First-principles data

When orthorhombic LiAlSi₂O₆ (P2₁2₁2, no. 18) (temperature: 1200) is calculated with PET-MAD corrected by r2SCAN, by classical dynamics at 300 K, the linear CTE at 300 K (MD, DFT-corrected potential) is 6.1 10⁻⁶/K.

We ran PET-MAD corrected by r2SCAN, by classical dynamics at 300 K on rhombohedral Ba₃Sc₄O₉ (R3̄m, no. 166) (temperature: 1200) and found that its linear CTE at 300 K (MD, DFT-corrected potential) is 12.0 10⁻⁶/K.

When monoclinic AlPO₄ (aluminum phosphate) (C2, no. 5) (temperature: 1200) is calculated with PET-MAD corrected by r2SCAN, by classical dynamics at 300 K, the linear CTE at 300 K (MD, DFT-corrected potential) is -4.0 10⁻⁶/K.

When WSbO5F (Cc) (temperature: 1200) is calculated with PET-MAD corrected by r2SCAN, by classical dynamics at 300 K, the linear CTE at 300 K (MD, DFT-corrected potential) is 3.4 10⁻⁶/K.

We ran PET-MAD corrected by r2SCAN, by classical dynamics at 300 K on Ba3Al4O9 (C2) (temperature: 1200) and found that its linear CTE at 300 K (MD, DFT-corrected potential) is 9.5 10⁻⁶/K.

When lambda-tantalum pentoxide (temperature: 1200) is calculated with PET-MAD corrected by r2SCAN, by classical dynamics at 300 K, the linear CTE at 300 K (MD, DFT-corrected potential) is 5.6 10⁻⁶/K.

We ran PET-OMat corrected by r2SCAN, by classical dynamics at 300 K on tetragonal Sm₂MoSiO₈ (I4̄m2, no. 119) (temperature: 1200) and found that its linear CTE at 300 K (MD, DFT-corrected potential) is 4.3 10⁻⁶/K.

When monoclinic Hf₂O(PO₄)₂ (hafnium oxide phosphate) (C2/m, no. 12) (temperature: 1200) is calculated with PET-MAD corrected by r2SCAN, by classical dynamics at 300 K, the linear CTE at 300 K (MD, DFT-corrected potential) is 2.3 10⁻⁶/K.

We ran PET-OMat corrected by r2SCAN, by classical dynamics at 300 K on monoclinic Tb₂O₃ (terbium(III) oxide) (C2/m, no. 12) and found that its linear CTE at 300 K (MD, DFT-corrected potential) is 10.4 10⁻⁶/K.

When orthorhombic UO₃ (uranium trioxide) (Pnma, no. 62) (temperature: 1200) is calculated with PET-OMat corrected by r2SCAN, by classical dynamics at 300 K, the linear CTE at 300 K (MD, DFT-corrected potential) is -3.7 10⁻⁶/K.

When alpha-boron oxide (P3₁21, no. 152) (temperature: 1200) is calculated with PET-MAD corrected by r2SCAN, by classical dynamics at 300 K, the linear CTE at 300 K (MD, DFT-corrected potential) is 17.5 10⁻⁶/K.

We ran PET-MAD corrected by r2SCAN, by classical dynamics at 300 K on rhombohedral VBO₄ (R3̄, no. 148) (temperature: 800) and found that its linear CTE at 300 K (MD, DFT-corrected potential) is -5.0 10⁻⁶/K.